Simulation summary

the reaction CH3CCH* → CH3CC* + H* on Mo(111)
functional: RPBE//rev-vdW-DF2
forward activation barrier from the adsorbed reactant: 0.55 eV
apparent activation barrier, referenced to the gas-phase reactant: -1.48 eV